Simulation summary

When Mn_3/NiAl(110) (clean surface) (unreacted with the surface) is calculated with RPBE (remark: the same calculation in r2SCAN+rVV10 missed its lab check), the energy of the heaped or upright form less the flat-lying form is 0.96 eV.

When the reaction H(surface) + 1/2 Cl2(g) → Cl(surface) + 1/2 H2(g) on diamond(100)-(2×1), with one H on each dimer atom, after replacing 4.0 H per nm² by Cl (1.01 nm² cell) is calculated with RPBE//r²SCAN+rVV10 (remark: r2SCAN+rVV10 missed its lab check on metals), the mean reaction energy (from zero up to this coverage) is 0.07 eV.

When a nearest-neighbor Ga_Al–V_O pair in alpha-Al2O3 (N↑ − N↓ equivalent to 1 μB at q = -1 and 0 μB at q = -2) is calculated with r²SCAN (remark: a lower electronic state was found; such values missed their lab check), the emission width at 0 K (hole capture at charge -2) is 0.63 eV.

We ran r²SCAN on r²SCAN+rVV10 geometries on one triplet O2 molecule in MgSiO3 with an amorphous structure (remark: not checked against measurements; a learned potential made the glass; the search can miss sites where the gas takes an electron or reacts; in some cells a lower path may be missing, or counted from a lower form of the glass, or the gas is partly an ion, which semilocal DFT favours) and found that its barrier to permeation (highest point of the easiest path through the glass, relative to the free gas, median over 5 cells) is 2.91 eV and its barrier to diffusion (highest point of the easiest path through the glass, relative to the lowest site, median over 5 cells) is 2.35 eV.

We ran binary-encounter-Bethe (BEB) theory on Hartree-Fock orbitals with an ωB97M-V threshold on gaseous Cu(acac)(NMe3) (name: (acetylacetonato)(trimethylamine)copper) (remark: not checked against measurements; its ionization threshold is unsure) and found that its electron-impact ionization rate coefficient (Maxwellian electrons, kT = 2 eV) is 8.3e-16 m³/s, its electron-impact ionization rate coefficient (Maxwellian electrons, kT = 3 eV) is 5.1e-15 m³/s, its electron-impact ionization rate coefficient (Maxwellian electrons, kT = 5 eV) is 3.1e-14 m³/s and its electron-impact ionization rate coefficient (Maxwellian electrons, kT = 10 eV) is 1.6e-13 m³/s.

When Ga-As bond breaking by HF(aq) in GaAs modeled as a Ga(OH)2(H2O)-AsH2 cluster (with 4 extra explicit water molecules and 1 M etchant, route where the new group first attaches to the metal) is calculated with ωB97M-V/SMD//B3LYP-D4 (remark: this method missed its lab check; includes the metal's uptake of water; the metal may hold too few waters), the electronic energy of the reactant complex relative to the separated reactants is -87.4 kJ/mol, the electronic energy of the first transition state relative to the separated reactants (Ga-F forms) is -53.6 kJ/mol, the electronic energy of the first intermediate relative to the separated reactants (with the bond whole and a new group other than water on the metal) is -103.0 kJ/mol, the electronic energy of the second transition state relative to the separated reactants (H transfer) is -12.9 kJ/mol, the electronic energy of the second intermediate relative to the separated reactants (with the bond whole and a new group other than water on the metal) is -70.3 kJ/mol and the electronic energy of the third transition state relative to the separated reactants (Ga-As breaks) is -70.1 kJ/mol.

We ran TASK on an O vacancy near the interface of HfO2 on GaAs(110) (0.0 Å into the GaAs from interface 1, the upper (110) face of GaAs against HfO2, at a site bonded to 1 Ga + 1 Hf) (remark: one site in one model; shallow levels aren't counted) and found that its stable charge with the Fermi level at the VBM of GaAs is 0.00 e and its stable charge with the Fermi level at the CBM of GaAs is -2 e.

We ran LAK on r²SCAN geometries on an O atom (bonded to 2 In and 1 Ga at 1.86 to 2.14 Å) (the 3rd highest in coupling of 3 such) in amorphous In-Ga-Zn oxide (In:Ga:Zn = 2:3:1) (defect-free, quenched sample 3) (remark: such values missed their lab check; a learned potential made the glass) and found that its quadrupole coupling C_Q of ¹⁷O is 3.62 MHz.